Calculated properties

compound  space group  system  method  remark  result
bixbyite In2O3  Ia-3  Rh on In's site, charge +1, spin 1/2, on the In site with 6 O at a mean 2.18 Å, about Ci symmetry, nucleus: O with 4 In at 2.11 to 2.24 Å, 4.06 Å from the atom with the most spin, mean of 2 alike  DFT-HSE06  -  isotropic ¹⁷O HFCC -3.85 MHz; electron–nuclear dipolar coupling constant T for ¹⁷O (A∥ = A_iso + 2T) -2.18 MHz; quadrupolar coupling constant χ of oxygen-17 -1.64 MHz; quadrupolar asymmetry parameter ηQ 0.71; site spin magnetisation (Voronoi-cell integration) 0.012 electrons; s-projected spin magnetization within the atom's PAW sphere 0.001 electrons
m-O2Zr  -  N substituting for O adjacent to Ta substituting for Zr, charge +1, spin 1/2, on the O site with 3 Zr at a mean 2.09 Å, about C1 symmetry, nucleus: O with 3 Zr at 2.06 to 2.15 Å, 2.82 Å from the atom with the most spin  PBEsol on HSE06 geometries  this charge is never the stable one  isotropic ¹⁷O HFCC -4.16 MHz; electron–nuclear dipolar coupling constant T for ¹⁷O (A∥ = A_iso + 2T) -5.38 MHz; quadrupolar coupling constant χ of oxygen-17 0.70 MHz; site spin magnetisation (Voronoi-cell integration) 0.034 electrons
β-Ga2O3  -  W substituting for Ga, charge +1, spin 1, on the Ga site with 6 O at a mean 2.00 Å, about C1 symmetry, nucleus: O with 2 Ga at 1.84 to 1.95 Å and 1 W at 2.04 Å, 2.04 Å from the atom with the most spin  PBEsol on HSE06 geometries  -  isotropic ¹⁷O HFCC -2.97 MHz; electron–nuclear dipolar coupling constant T for ¹⁷O (A∥ = A_iso + 2T) -3.81 MHz; quadrupolar coupling constant χ of oxygen-17 4.57 MHz; site spin magnetisation (Voronoi-cell integration) 0.111 electrons
tetragonal HfO4Si  I4_1/amd, no. 141  La substituting for Hf adjacent to interstitial H, charge +1, spin 1/2, about C1 symmetry, nucleus: O with 1 Si at 1.60 Å, 1 Hf at 2.12 Å and 1 La at 2.40 Å, 2.41 Å from the atom with the most spin  DD-PBE0 on HSE06 geometries  the defect's images may have set the spin's place  isotropic ¹⁷O HFCC -5.75 MHz; electron–nuclear dipolar coupling constant T for ¹⁷O (A∥ = A_iso + 2T) -14.2 MHz; quadrupolar coupling constant χ of oxygen-17 3.42 MHz; site spin magnetisation (Voronoi-cell integration) 0.077 electrons
α-Al2O3  -  Hf substituting for Al adjacent to Zn substituting for Al, charge -1, spin 1/2, about C1 symmetry, nucleus: O with 3 Al at 1.81 to 1.94 Å and 1 Hf at 2.08 Å, 2.08 Å from the atom with the most spin  r2SCAN on HSE06 geometries  in a test radical the isotropic part was over 25% off the all-electron value  isotropic ¹⁷O HFCC -2.98 MHz; electron–nuclear dipolar coupling constant T for ¹⁷O (A∥ = A_iso + 2T) -6.09 MHz
monoclinic HfO2  P21/c  Nb on Hf's site, charge 0, spin 1/2, about C1 symmetry, nucleus: O with 1 Nb at 2.04 Å and 2 Hf at 2.04 to 2.14 Å, 2.04 Å from the atom with the most spin  DFT-HSE06  -  isotropic ¹⁷O HFCC 2.46 MHz; electron–nuclear dipolar coupling constant T for ¹⁷O (A∥ = A_iso + 2T) -4.00 MHz; quadrupolar coupling constant χ of oxygen-17 -1.49 MHz; quadrupolar asymmetry parameter ηQ 0.89; site spin magnetisation (Voronoi-cell integration) 0.033 electrons; p contribution to the site's PAW-sphere spin magnetisation 0.006 electrons
α-quartz SiO2  P3221  Hf on Si's site next to interstitial Cu, charge +2, spin 1/2, about C1 symmetry, nucleus: O with 1 Si at 1.67 Å, 1 Cu at 1.89 Å and 1 Hf at 2.02 Å, 1.89 Å from the atom with the most spin  PBEsol on HSE06 geometries  -  isotropic ¹⁷O HFCC -23.7 MHz; electron–nuclear dipolar coupling constant T for ¹⁷O (A∥ = A_iso + 2T) -15.9 MHz; quadrupolar coupling constant χ of oxygen-17 4.54 MHz; site spin magnetisation (Voronoi-cell integration) 0.093 electrons
ordered Hf0.5Zr0.5O2  Pc, no. 7  F substituting for O adjacent to Y substituting for Zr, polar orthorhombic phase, Hf and Zr in alternate (001) planes, charge +1, spin 1/2, on the O site with 1 Hf and 2 Zr at a mean 2.11 Å, about C1 symmetry, nucleus: O with 2 Hf at 2.12 to 2.17 Å, 1 Y at 2.37 Å and 1 O at 2.39 Å, with the most spin  r2SCAN on HSE06 geometries  a lower, rearranged state exists; in a test radical the isotropic part was over 25% off the all-electron value  isotropic ¹⁷O HFCC -78.8 MHz; electron–nuclear dipolar coupling constant T for ¹⁷O (A∥ = A_iso + 2T) -90.6 MHz
tetragonal O3SrTi  -  Tc substituting for Ti, charge 0, spin 3/2, about C1 symmetry, nucleus: O with 1 Ti at 1.92 Å, 1 Tc at 1.99 Å and 3 Sr at 2.71 to 2.78 Å, 1.99 Å from the atom with the most spin, mean of 2 alike  r2SCAN on HSE06 geometries  some of the distortion may be the host's own; in a test radical the isotropic part was over 25% off the all-electron value  isotropic ¹⁷O HFCC -2.09 MHz; electron–nuclear dipolar coupling constant T for ¹⁷O (A∥ = A_iso + 2T) 1.88 MHz
ZrSiO4  I41/amd  F on O's site next to a vacancy of Zr, charge 0, spin 1/2, about C1 symmetry, nucleus: O with 1 Si at 1.61 Å and 2 Zr at 2.15 to 2.28 Å, 2.72 Å from the atom with the most spin  r2SCAN on HSE06 geometries  this charge is never the stable one; in a test radical the isotropic part was over 25% off the all-electron value  isotropic ¹⁷O HFCC -3.36 MHz; electron–nuclear dipolar coupling constant T for ¹⁷O (A∥ = A_iso + 2T) -6.58 MHz
rutile GeO2  P4_2/mnm, no. 136  Mo substituting for Ge, charge +1, spin 1/2, about D2h symmetry, nucleus: O with 2 Ge at 1.89 to 1.94 Å and 1 Mo at 1.94 Å, 1.94 Å from the atom with the most spin, mean of 4 alike  r2SCAN on HSE06 geometries  in a test radical the isotropic part was over 25% off the all-electron value  isotropic ¹⁷O HFCC 1.09 MHz; electron–nuclear dipolar coupling constant T for ¹⁷O (A∥ = A_iso + 2T) -3.21 MHz
C-type O3Y2  -  Al substituting for Y adjacent to an O vacancy, charge +1, spin 1/2, on the Y site with 6 O at a mean 2.28 Å, about C1 symmetry, nucleus: O with 1 Al at 1.88 Å and 3 Y at 2.39 to 2.55 Å, 4.38 Å from the atom with the most spin  r2SCAN on HSE06 geometries  in a test radical the isotropic part was over 25% off the all-electron value  isotropic ¹⁷O HFCC -13.1 MHz; electron–nuclear dipolar coupling constant T for ¹⁷O (A∥ = A_iso + 2T) -2.07 MHz
cubic MgO  Fm-3m, no. 225  Ga substituting for Mg adjacent to a Mg vacancy, charge +1, spin 1, about C2v symmetry, nucleus: O with 6 Mg at 2.08 to 2.15 Å, 2.93 Å from the atom with the most spin, mean of 4 alike  DFT-HSE06  -  isotropic ¹⁷O HFCC -1.20 MHz; electron–nuclear dipolar coupling constant T for ¹⁷O (A∥ = A_iso + 2T) -2.69 MHz; quadrupolar coupling constant χ of oxygen-17 -0.72 MHz; quadrupolar asymmetry parameter ηQ 0.50; site spin magnetisation (Voronoi-cell integration) 0.029 electrons; s-projected spin magnetization within the atom's PAW sphere 0.001 electrons
hexagonal La2O3  P-3m1  Si on La's site next to Zr on La's site, charge +1, spin 1/2, about Cs symmetry, nucleus: O with 1 Si at 1.65 Å, 1 Zr at 2.45 Å and 2 La at 2.62 Å, 2.45 Å from the atom with the most spin  DD-PBE0 on HSE06 geometries  this charge is never the stable one  isotropic ¹⁷O HFCC -17.1 MHz; electron–nuclear dipolar coupling constant T for ¹⁷O (A∥ = A_iso + 2T) -1.10 MHz; quadrupolar coupling constant χ of oxygen-17 -3.01 MHz; site spin magnetisation (Voronoi-cell integration) 0.043 electrons
anatase (O2Ti)  -  Y substituting for Ti adjacent to interstitial H, charge +1, spin 1/2, about Cs symmetry, nucleus: O with 3 Ti at 1.92 to 1.99 Å, 2.69 Å from the atom with the most spin, mean of 2 alike  PBEsol on HSE06 geometries  a lower, rearranged state exists  isotropic ¹⁷O HFCC -7.64 MHz; electron–nuclear dipolar coupling constant T for ¹⁷O (A∥ = A_iso + 2T) -10.1 MHz; site spin magnetisation (Voronoi-cell integration) 0.064 electrons
wurtzite OZn  P6_3mc, no. 186  Li substituting for Zn adjacent to Li substituting for Zn, charge -1, spin 1/2, about C1 symmetry, nucleus: O with 3 Zn at 1.93 to 1.94 Å and 1 Li at 1.95 Å, 3.0 Å from the atom with the most spin  r2SCAN on HSE06 geometries  in a test radical the isotropic part was over 25% off the all-electron value  isotropic ¹⁷O HFCC -9.13 MHz; electron–nuclear dipolar coupling constant T for ¹⁷O (A∥ = A_iso + 2T) -9.71 MHz